DFT results

formula; system; method; remark; log10 of the uptake rate on TiN(100) over that on Si3N4 (350 °C)
bare TiN(100) substrate compared with an amorphous Si₃N₄ substrate exposing 4.3 NH₂ and 4.3 NH sites per nm²; "initial uptake of bis(ethylcyclopentadienyl)ruthenium after the inhibitor thiophene (100 Pa; a layer with a one-molecule gap in each cell wherever it stays), precursor partial pressure 10 Pa"; transition-state theory on r2SCAN+rVV10 (no better than guessing on published processes); "this method missed its lab check on sticking probabilities; first steps on ideal surfaces, not a film's selectivity; one patch of a glass that a learned potential made; the slab has a lower form; this approach missed its lab check on selectivity"; 12.5